Computed values

Compound & Space group & Theory & Lattice constant a [Å] & Lattice constant c [Å] & Density [g/cm³] & Mean distance to the nearest neighbour [Å] & Mean distance from As to its 4 nearest neighbours [Å] \\
\hline
Ga2AsSb & P3m1 & DFT-PBE & 4.220 & 6.961 & 5.199 & 2.546 & 2.543 \\